Calculated properties

## ordered In0.5Ga0.5S, sheet
hybrid DFT (HSE06) results
computed electronic band gap: 3.1 eV

## IrCoCl6, substitutional molybdenum impurity at the iridium site (MoIr) in a sheet, substituted fraction x = 1/4
hybrid DFT (HSE06) results
electron affinity (EA): 5.2 eV

## Y3In2Al3N8 in Cm
DFT (PBEsol) results
mean atomic volume: 12 Å³ per atom

## δ-AuSn in P63/mmc
DFT (PBEsol) results
remark: doubtful
density of electronic states g(E) within roughly 0.4 eV on either side of the Fermi level: 0.318 states/eV per atom

## tetragonal rutile tin dioxide (110) surface, film thickness 16.8 Å
SCAN results
electron affinity (EA): 6.7 eV
expt.: SnO2 (P42/mnm): electron affinity = 5 eV

## hexagonal W2TiCN2 in P-6m2, no. 187
DFT (r2SCAN) results
mean atomic volume: 10 Å³ per atom

## monoclinic NiCoHfSi2 in C2/m, no. 12, substitutional gold impurity at the cobalt site (AuCo), substituted fraction x = 1/6
DFT (PBEsol) results
remark: doubtful
total spin magnetic moment of the cell: 1.792 μ_B

## orthorhombic GeC3 (100) surface in Imm2, no. 44, film thickness 4.2 Å
DFT (PBEsol) results
surface energy: 1.1 J m⁻²